First-principles data

(10-10)-oriented β-Si₃N₄ with 4.5 NH₂ and 4.5 NH surface species per nm², those unreacted N-H bonds that were held in place (8 per cell) around the step N-H* + Hf(NMe2)4 → N-Hf(NMe2)3* + HNMe2, 1.3 nm² cell / finite-field PBEsol (remark: not checked against measurements; each bond is taken as a local mode) / summed IR stretch intensity (before the step, E ⊥ surface) 15 km/mol